{"compound": "monoclinic Hf2Fe7 intermetallic", "space_group": "C2/m, monoclinic", "system": "neutral Fe vacancy (VFe) (site 3 of 3), 36-site supercell, μ_Hf at the Hf-rich limit", "method": "SevenNet-l3i5 (machine-learned potential)", "ΔEf [eV]": 1.07}
{"compound": "tetragonal Zr2Zn3 intermetallic", "space_group": "P4/mbm, tetragonal", "system": "neutral Zn vacancy (VZn) (4-fold site), 30-site supercell, μ_Zr at the Zr-rich limit", "method": "r2SCAN+SOC", "remark": "doubtful: it includes the strain energy of another functional's geometry", "ΔEf [eV]": 1.89}